Calculated properties

Compound	Symmetry	System	experimental value	Theory	Remark	Result
TiSi	Cmmm	+1% strain applied along the [001] axis	-	DFT-PBEsol	-	longest center-to-vertex distance in the Ti coordination polyhedron 2.811 Å; avg. transverse strain ε_T -0.365 %
VNa2F6	P-3m1	-	-	DFT-PBE	-	spin polarization near the Fermi level 100 %; maximum atom-resolved spin moment 1.077 Bohr magnetons
AlZn	R-3m	-	-	DFT (r2SCAN)	doubtful: it includes the strain energy of another functional's geometry	energy relative to the Cm phase -3.82 meV per atom
InGaSe2	P63mc	-	-	PET-MAD-S 1.6+D3(BJ) (machine-learned potential)	without LO-TO splitting	highest optical phonon frequency at Γ 269 1/cm
GaAl3O6	R3	P = 8 GPa	-	DFT-PBEsol	-	lowest zone-center optical phonon frequency (negative if imaginary) 224.6 1/cm; direction-averaged optical dielectric constant 3.469; long-wavelength refractive index n_∞ averaged over polarisation directions 1.863; extraordinary minus ordinary refractive index -0.018
Sn2SSe	Pmn21	+3% biaxial strain in the (010) plane, other dimensions held	-	rev-vdW-DF2	-	hole conductivity effective mass (directional harmonic mean) 0.377 mₑ; ΔE vs. the undeformed cell 11.49 meV per atom; mean in-plane stress σ_∥ (positive = tensile) 2.224 GPa
TaTe4	P4/mcc	-	-	DFT-PBEsol	doubtful: differences from other cells or methods may come from unequal k-meshes, smearings or other settings	K_0 39 GPa
Mn6FePtN2	P4/mmm	-	-	PET-OMat-S (machine-learned potential)	-	c44 53.39 GPa; ν_H 0.260; longitudinal sound velocity v_l (polycrystalline) 4.427 km s⁻¹; transverse elastic wave velocity in the polycrystal 2.522 km s⁻¹; θ_D^el 369.6 K
Sb2TlP3	P-6m2	-	-	MACE-MPA-0 (machine-learned potential)	-	lowest zone-center optical phonon frequency (negative if imaginary) 20.71 1/cm
2H-GaS	-	-1% (0001) biaxial strain	unstrained GaS (β, P63/mmc): highest zone-centre phonon 360.7 cm⁻¹ (298 K, A1g mode, Raman)	PBE+D3(BJ)	without LO-TO splitting	highest optical phonon frequency at Γ 376 1/cm
cubic SnSrO3	-	-	-	rev-vdW-DF2	-	lowest zone-center optical phonon frequency (negative if imaginary) 53.55 1/cm
BiCsO3	Pm-3m	-2.4% strain applied along the [001] axis	-	PET-OMat-S (machine-learned potential)	-	ΔE vs. the undeformed cell 5.515 meV per atom; σ (uniaxial, tension positive) -4.448 GPa